Calculated properties

Formula	Theory	P-H distance in the transition state (breaking bond) [Å]	Magnitude of the transition state's imaginary frequency (rigid slab) [cm-1]	Net Bader charge on the adsorbate in the transition state [e]	Zero-point correction to the forward barrier [eV]
PH2(ads) → PH(ads) + H(ads) on Al-terminated NiAl(100)	rev-vdW-DF2	1.73	1037	-1.30	-0.15